With DD-RSH-CAM, we obtain for W2CrSe4Te2 [P3m1, no. 156] (remark: not the ground state; doubtful) a calculated widest gap near the Fermi level of 1.193 eV.